- bare α-Al2O3(0001), surface O atom (bonded to 2 Al, and to Si of the adsorbate; 0.2 Å above the adsorbate-free surface's top heavy atom) beside reacted SiCl4 (split into Cl3Si (on Al and O) and Cl (on Al)), coverage 0.73 per nm²: r²SCAN+rVV10 (remark: other products may be lower) shortest O–Al bond 1.89 Å, d_max(O–Al) 1.98 Å, distance from surface O to the bonded Si atom of the adsorbate 1.63 Å